Simulation summary

Within DD-r2SCAN, Zn on Ti's site in anatase TiO2 (I41/amd) (net spin 1 μB at charge +1 and 0 μB at charge 0) (remark: the same atoms are lower as another defect; the host also self-traps holes; such values missed their lab check) is found to have a vertical valence-band-to-defect transition energy, initial charge +1 of 2.63 eV. Within HSE06 on r2SCAN+rVV10 geometries, Hf0.5Zr0.5O2 + 3.12 at.% Ba (cation basis), orthorhombic Pbca, antipolar, with 1.56% of O sites empty to balance the dopant charge (+3% biaxial strain relative to the polar phase's (111) plane, lowest-energy orientation for this phase, one Zr16Hf15BaO63 SQS cell) (remark: not checked against measurements) is found to have an energy difference from the polar Pca2_1 film, E − E_film(Pca2_1) of 5.8 meV per formula unit. Ta(CH3OH)(CH3O)3(NH2) adsorbed on N-terminated ε-TaN(10-11) was studied in rev-vdW-DF2, where its r(Ta–N) within the adsorbate equals 2.18 Å. The etch step (*NH)(*O)SiF2 + HF(g) → (*NH)SiF3 + *OH (HF breaking the Si-O back bond; once the site has reacted with 1 HF) on NH2/OH/NH-terminated a-Si2N2O (1.7, 3.4 and 3.4 groups/nm², respectively) (at the Si initially bonded to F at 1.58 and 1.60 Å, O at 1.62 Å and N at 1.68 Å, breaking its 1.62 Å bond, 1.18 nm² cell) was studied in transition-state theory on r2SCAN+rVV10 (remark: this method missed its lab check on barriers; a higher saddle may lie on the way; its edge-sharing tetrahedra may be unusually reactive; one patch of a glass that a learned potential made; one site of one small amorphous model; the surface is metastable, as it has a lower form), where its decadic logarithm of the barrier-crossing frequency per vacant site in s⁻¹ from the gas at 1 Torr and 250 °C equals -6.6, its decadic logarithm of the barrier-crossing frequency per vacant site in s⁻¹ from the gas at 1 Torr and 600 °C equals -3.2, its log10(k/s⁻¹) for barrier crossing from the adsorbed state at 25 °C equals -19.6, its log10(k/s⁻¹) for barrier crossing from the adsorbed state at 250 °C equals -5.9 and its log10(k/s⁻¹) for barrier crossing from the adsorbed state at 600 °C equals 1.4. The band of the antisymmetric Sn-H stretch of SnH3 bonded to Ge (one mode per cell) at the reacting site after the step SnH4(g) → SnH3* + H* (at neighbouring atoms of two dimers in one row (bare Ge and bare Ge)) on silicon (001) (clean, 2x1 reconstruction) (2.4 nm² supercell) was studied in r2SCAN+rVV10 (remark: not checked against measurements; the product may have lower forms), where its infrared band strength per cell for out-of-plane polarisation equals 13 km/mol. the gas-phase ligand exchange Ni(CH2CHCH2)Cp + Al(C2H5)3 → Ni(C2H5)Cp + Al(CH2CHCH2)(C2H5)2 was studied in PW6B95-D3(BJ)//ωB97X-D3(BJ) (remark: not checked against measurements), where its enthalpy change of the reaction at 298 K equals 76.6 kJ/mol. Within RPBE on rescaled r2SCAN geometries, a free-standing 1.17 nm thick (10-10) film of Ru (P63/mmc) (10 atomic layers, both faces Ru-terminated and cut 0.78 Å above the next layer, with 8.7 Cl atoms/nm² adsorbed in an ordered layer on the top face, 300 K, current along [1-210]) (remark: not checked against measurements; functionals differ widely on its moments; the adsorbed atoms are so close that they probably repel and overlap) is found to have a width-normalised Sharvin conductance G_Sh/W of 18.2 G₀/nm, a Sharvin conductance per unit cross section G_Sh/A of 1.19 ×10¹⁵ S/m², a ballistic conductance per area normalized to the bulk value of 0.829, a σ/σ_bulk (same constant τ) of 0.572, a majority-spin fraction of the ballistic conductance of 51 % and a fraction of the adsorbate-free film's ballistic conductance along the same lattice direction of 0.889. Within ωB97M-V/SMD//B3LYP-D4, the aqueous cleavage of the Si-N bond of Si(SiH3)3-NHSiH3 (a cluster model of silicon-rich nitride) by F⁻ (3 additional explicit H₂O, etchant at 1 mol L⁻¹, associative reaction path) (remark: this method missed its lab check; the vibrations don't confirm a saddle) is found to have a ΔG(separated reactants → Si-N cleavage TS3) at 25 °C of 74.0 kJ/mol. MoCl4 adsorbed on Si-terminated Mo3Si(110) precovered with 7.4 Cl per nm² (1.35 nm² surface supercell) was studied in rev-vdW-DF2 (remark: the layer rearranges into a higher form than its reference, and a lower one may exist), where its Bader charge on the adsorbate (net) equals -0.78 e, its work function change upon adsorption, ΔΦ equals 0.23 eV and its maximum harmonic vibrational wavenumber of the adsorbate equals 346 cm-1. Within LC-ωPBE-D3(BJ)/SMD//B3LYP-D4, the aqueous cleavage of the Ge-O bond of Ge(OH)3-OSiH3 (a cluster model of SiGe's oxide) by acid hydrolysis with H3O⁺ (2 further explicit waters, etchant at 1 mol/L, an alternative to the lowest path found, associative path) (remark: this method missed its lab check; probably too high, as the hydronium must stay beside the bond) is found to have a ΔG‡(25 °C, largest rise from reactants or any earlier minimum) of 65.4 kJ/mol. Within r2SCAN on HSE06 geometries, a Zr–Ca defect pair (Zr_Al–Ca_Al) in sapphire (Al2O3) (charge +1, spin 1/2, about C1 symmetry, nucleus: Al with 6 O at 1.85 to 1.98 Å, 1.87 Å from the atom with the most spin) (remark: the sign means little, as η is near 1) is found to have an aluminum-27 nuclear quadrupole coupling eQV_zz/h of 1.29 MHz. a free-standing (111) film of 6 cation layers cut from monoclinic (P21/c) ZrO2 (bare, doped with 2 Al for Zr and 1 O vacancy per 49 Å² cell, dopants in the outermost cation layer) was studied in LDA on r2SCAN+rVV10 geometries (remark: not checked against measurements), where its Al solution energy referenced to α-Al2O3 and m-ZrO2 equals 0.768 eV per Al and its ΔE_vac(doped) − ΔE_vac(undoped) with ΔE_vac taken as dopant-side face minus far face equals 0.24 eV. HfO2:Eu (Pca2₁, 12.5% cation-site substitution, 3.12% of O sites vacant for charge balance) (zero external stress, single Hf28Eu4O62 SQS cell, concerted ferroelectric switching via tetragonal geometry) was studied in r2SCAN+rVV10 (remark: not checked against measurements; the tetragonal structure is distorted; the reversed state isn't stable), where its barrier to reach the tetragonal phase equals 44.8 meV per formula unit. ZrCp(NMe2)3 adsorbed on bare In0.5Ga0.5As(110) (adsorbed as the whole molecule, 0.51 per square nanometre) was studied in rev-vdW-DF2//r2SCAN+rVV10 (remark: the same calculation in r2SCAN+rVV10 missed its lab check; the alloy is an ordered stand-in), where its E_ads (negative for stable adsorption) equals -1.19 eV. the fcc Rh Σ3(111)[1-10] symmetric tilt GB (coherent twin) with W solute (occupying Rh lattice sites, 5.33 solutes per nm²) was studied in r²SCAN, where its shortest W-Rh contact equals 2.66 Å, its q_Bader(W solute) equals 1.15 e and its additional expansion perpendicular to the boundary plane vs. the clean boundary equals 0.03 Å. Within PBEsol ΔSCF on r2SCAN+rVV10 geometries, a surface Ti atom (bonded to 5 N, and to Cl of the adsorbate; 0.1 Å below the adsorbate-free surface's top heavy atom; one of 5 alike) beside the adsorbed product of the step SiCl3* → SiCl2* + Cl* (earlier: Si2Cl6 dissociates at its bond to SiCl3; SiCl3 = trichlorosilyl) on clean TiN(100) (adsorbed at an areal density of 0.86/nm²) (remark: its lab check passed, but had no case like this; the program warned about the relaxation's electronic state; the product may have lower forms) is found to have a Ti 2p3/2 CLS relative to the substrate component of 0.13 eV. Within PBE0-D3(BJ)/SMD//B3LYP-D4, the aqueous reaction between the NH2O⁻ anion and SiF3-H that breaks the Si–H bond (3 additional explicit H₂O, etchant at 1 mol L⁻¹, associative reaction path) (remark: this method missed its lab check) is found to have a Gibbs energy of the fourth transition state relative to the separated reactants (Si-H breaks and H transfer, 25 °C) of -34.9 kJ/mol and a Gibbs free energy of the product complex relative to the separated reactants at 25 °C of -140.9 kJ/mol. Within rev-vdW-DF2, the Zr adatom defect in free-standing monolayer MoTe2 (2H phase) is found to have a charge state with the lowest formation energy at midgap E_F of 1 e. A Ge–B defect pair (Ge_Al–B_Al) in AlN (charge -1, atom: Ge with 3 N at 2.00 to 2.05 Å, part of the defect) was studied in r²SCAN, where its QTAIM atomic charge of Ge in the ground state equals 1.04 e. The reaction O-Sn(iPr)(NMe2)2* + H2O → O-Sn(iPr)(NMe2)(OH)* + HNMe2 (co-reactant's ligand exchange; following O-H* + Sn(iPr)(NMe2)3 → O-Sn(iPr)(NMe2)2* + HNMe2; the grafted Sn is bonded to one O and two OH of the surface) on hydroxylated β-Ga2O3(010), with 5.8 terminal OH and 5.8 bridging OH per nm² (1.37 nm² cell) was studied in rev-vdW-DF2//r2SCAN+rVV10 (remark: r2SCAN+rVV10 missed its lab check on barriers; a barrierless path may exist; a higher saddle may lie on the way; the barrier may be largely the molecule's release from another site; the reference surface relaxed to a lower form), where its surface reaction barrier from the adsorbed reactant, E_act equals 0.66 eV, its transition state energy with respect to the isolated reactants equals -0.25 eV and its activation energy of the reverse reaction starting from the adsorbed products equals 0.34 eV. Within transition-state theory on PBEsol with r2SCAN+rVV10's prefactor, a stepped Au(100) surface with a single Al adatom at a close-packed step (remark: the same calculation in r2SCAN+rVV10 missed its lab check on barriers) is found to have a k_terrace per path for hopping (T = 25 °C) of 7.5e-05 s⁻¹, a k_terrace per path for hopping (T = 100 °C) of 0.20 s⁻¹, a k_terrace per path for hopping (T = 250 °C) of 1500 s⁻¹ and a k_terrace per path for hopping (T = 400 °C) of 220000 s⁻¹. Within r2SCAN on r2SCAN+rVV10 geometries, the reaction Si-H + H2 → Si-H + H2 of one molecule with one Si-H bond in Si-rich hydrogenated amorphous silicon nitride (a-SiN:H, 13 at.% H, Si52N56H16 supercell) (for a 1.49 Å Si–H bond picked as representative, Si environment 1 H + 1 N + 2 Si, leaving H attached to 1 Si) (remark: barely checked against measurements; the glass is a bond-switching model; other bonds change too; probably about 0.2 eV too low, to judge by coupled cluster on molecules) is found to have a ΔE‡ (relative to the separated gas molecule and glass) of 2.62 eV and an E_act with respect to the molecule's most favorable state next to the bond of 2.09 eV. the reaction Al(CH3CH(CH2)CH3)3* → Al(CH3CH(CH2)CH3)2* + CH3CH(CH2)CH3* on Al/Sc-terminated Al3Sc(111) precovered with 2.0 Me-amd per nm² (2.03 nm² cell, Me-amd: N,N'-dimethylacetamidinate) was studied in RPBE//rev-vdW-DF2 (remark: the layer rearranges into a higher form than its reference, and a lower one may exist), where its apparent activation energy relative to the gas-phase reactant equals 2.21 eV and its change in transition-state energy from the clean surface, with both energies relative to the gas equals 1.53 eV. A Zn atom (bonded to 5 O at 1.94 to 2.39 Å) in a-InGaZnO (In:Ga:Zn = 1:4:1) (defect-free, melt-quenched sample 8) was studied in LAK on r2SCAN geometries (remark: such values missed their lab check; a learned potential made the glass), where its ⁶⁷Zn NMR quadrupolar coupling parameter C_Q equals -17.9 MHz.